First-principles data

[HSE06+D3] MoTe₄W (P6̄m2, #187): formation energy from the elements = -0.24 eV/atom
[DFT-r2SCAN] lithium bismuthate (LiBiO₃) (R3̄, #148): formation energy from the elements = -1.29 eV/atom